Simulation summary

- pair of neutral Si and Hg atoms in vacuum, collision: head-on, energy: CM frame, electronic state: lowest found: scalar-relativistic PBE0 (remark: not checked against measurements) distance of closest approach r<sub>0</sub> at E = 1 eV 1.974 Å, distance of closest approach r<sub>0</sub> at E = 3 eV 1.824 Å, distance of closest approach r<sub>0</sub> at E = 10 eV 1.589 Å, distance of closest approach r<sub>0</sub> at E = 30 eV 1.339 Å, distance of closest approach r<sub>0</sub> at E = 100 eV 1.063 Å, distance of closest approach r<sub>0</sub> at E = 300 eV 0.827 Å
- gas-phase ion-pair formation e⁻ + Te(SiMe3)Cl → TeCl⁻ + SiMe3⁺ + e⁻: PBE0-D3(BJ)//ωB97X-D3(BJ) (remark: not checked against measurements) thermodynamic energy threshold E<sub>thr</sub> at 0 K 6.81 eV
- ZnMe2 adsorbed on α-cristobalite SiO2(101) with 4.9 single silanols per nm², molecular adsorption, coverage 0.61 nm⁻²: r²SCAN+rVV10 slab deformation energy 0.10 eV, adsorbate strain energy (distortion/interaction analysis) 0.10 eV, interaction term of the adsorption energy, with adsorbate and surface in their deformed geometries -0.77 eV, nonlocal correlation contribution to the adsorption energy (dispersion) -0.21 eV
- hexagonal Al<sub>0.67</sub>Sc<sub>0.33</sub>N (layered, basal planes fixed flat) with site occupancies of 2.08% Ca (cation) and 2.08% O (anion), σ = 0, single SQS configuration, Al<sub>31</sub>Sc<sub>16</sub>CaN<sub>47</sub>O: HSE06 on r²SCAN+rVV10 geometries (remark: this method missed its lab check) calculated band gap E<sub>g</sub> (counting any defect levels) 2.8 eV
- fluorine-passivated Si(100)-2×1 surface with one fluorine atom on each dimer atom, etch step (*Si)2(*SiF)SiF + ClF(g) → (*Si)(*SiF)SiF2 + *SiCl (ClF breaking the Si-Si back bond), simulation cell of 1.18 nm²: HSE06-D3(BJ)//r²SCAN+rVV10 with a ωB97M-V cluster correction (remark: r2SCAN+rVV10 missed its lab check on barriers; a lower path may exist) activation barrier relative to the adsorbed reactants 0.98 eV, transition-state energy relative to the separated reactants 0.73 eV, reverse barrier 4.71 eV, overall reaction barrier, taken as the greatest climb from any state to one after it 0.98 eV
- α-quartz GeO<sub>2</sub>, arsenic interstitial defect: r²SCAN with HSE06 band edges (remark: a lower state may be missing; an unsure finite-size correction; the host's gap may be too narrow; the carriers probably lie mostly on the host's atoms) transition level (+3/+1) above E<sub>v</sub> 2.59 eV, transition level (+3/+1) below E<sub>c</sub> 2.89 eV
- 2H-MoS2 (P63/mmc) with Ta on 4.17% of the Mo sites (7.7×10²⁰ cm⁻³), bulk layered crystal, periodic array of neutral dopants, at the undoped r2SCAN+rVV10 lattice, site symmetry -6m2: r²SCAN+rVV10 (remark: not checked against measurements) average first-shell distance around tantalum 2.438 Å, displacement Δr of Ta relative to the host lattice site 0.00 Å, mean undoped-host bond length at the substitution site 2.405 Å
- reaction Al(CH<sub>3</sub>CH(CH<sub>2</sub>)CH<sub>3</sub>)F<sub>2</sub>* → AlF<sub>2</sub>* + CH<sub>3</sub>CH(CH<sub>2</sub>)CH<sub>3</sub>* on Al/Rh-terminated RhAl(110): rev-vdW-DF2 (remark: this method missed its lab check) forward barrier E<sub>a</sub>,fwd, referenced to the adsorbed reactant 0.39 eV, transition-state energy referenced to the vapour-phase reactant -1.62 eV
- reaction Cu(iPr-amd)* → Cu* + iPr-amd* on Al-terminated θ-CuAl2(001) precovered with 6.6 CH3 per nm², 1.83 nm² cell, iPr-amd: N,N'-diisopropylacetamidinate: harmonic transition-state theory on r²SCAN+rVV10//rev-vdW-DF2 (remark: the same calculation in rev-vdW-DF2 missed its lab check on clean surfaces' barriers; the surface itself rearranges; the layer rearranges into a higher form than its reference, and a lower one may exist; may be too fast, as any rise to the separated fragments isn't counted) log10 k<sub>fwd</sub> (s⁻¹) at 200 °C -1.4, log10 k<sub>fwd</sub> (s⁻¹) at 300 °C 1.1, log10 k<sub>fwd</sub> (s⁻¹) at 400 °C 2.8, log10 of the reactive uptake coefficient at 300 °C, excluding site blocking by the layer 0.0
- Rh(CH<sub>2</sub>CHCH<sub>2</sub>)<sub>2</sub>* dissociation into Rh(CH<sub>2</sub>CHCH<sub>2</sub>)* and CH<sub>2</sub>CHCH<sub>2</sub>* on Rh(211): rev-vdW-DF2 (remark: this method puts whole depositions too far uphill) Δ<sub>r</sub>E for separately adsorbed species -0.56 eV
- the reaction SiBr2Cl* → SiBr2* + Cl* on Si-terminated Mo5Si3(110): RPBE//rev-vdW-DF2 (remark: further bonds break past the saddle) forward barrier E<sub>a</sub>,fwd, referenced to the adsorbed reactant 0.59 eV
- wurtzite-structure Al<sub>0.75</sub>Sc<sub>0.25</sub>N containing 2.08 at.% calcium and 2.08 at.% zirconium relative to total cations, stress-free, single Al<sub>34</sub>Sc<sub>12</sub>ZrCaN<sub>48</sub> special quasirandom structure, collective polarization reversal through the hexagonal-BN-like intermediate: HSE06 on r²SCAN+rVV10 geometries (remark: not checked against measurements) ΔE<sub>sw</sub> (switching barrier) 114.7 meV per formula unit
- gaseous ZrMeF⁻, doublet, anion of: fluoro(methyl)zirconium: ωB97X-D3(BJ) zero-point energy correction 0.921 eV, harmonic wavenumber of the lowest-frequency vibration 89 cm⁻¹, highest harmonic vibrational frequency 3098 cm⁻¹
- gaseous CoBr2⁺, quintet, cation of: cobalt dibromide: PBE0-D3(BJ)//ωB97X-D3(BJ) (remark: the triplet is spin-contaminated, so the true gap may differ much; a ground state's spin is unsure) triplet–quintet electronic energy gap, E(triplet) − E(quintet) 0.40 eV
- CuAu-I ordered InGaAs<sub>2</sub>, cobalt replacing gallium, chemically ordered alloy, most stable configuration at every charge state: DD-r²SCAN (remark: not checked against measurements) P<sub>min</sub> (q = -1, E<sub>F</sub> at VBM), lowest principal value of the elastic dipole tensor P<sub>ij</sub> (P > 0 for expansion) -2.2 eV, second-largest principal value of the elastic dipole tensor P<sub>ij</sub> at q = -1 with the Fermi level at the valence band edge (positive sign for expansion) -2.2 eV, P<sub>max</sub>(q = -1, E<sub>F</sub> = E<sub>VBM</sub>), largest eigenvalue of the elastic dipole tensor (positive = expansion) -0.3 eV
- β-Ga<sub>2</sub>O<sub>3</sub>(010) slab in vacuum (10 cation layers, bulk space group C2/m), indexed in a 12.2 × 3.0 × 5.8 Å basis, double-sided H<sub>2</sub>O adsorption, 4 per side per 69 Å² cell: PBEsol on r²SCAN+rVV10 geometries (remark: the same calculation in r2SCAN+rVV10 missed its lab check) surface energy γ (mean of both faces, relative to the crystal and free H2O at 0 K) 0.0 J/m², E<sub>ads</sub> per H<sub>2</sub>O on the clean slab (negative if exothermic) -1.512 eV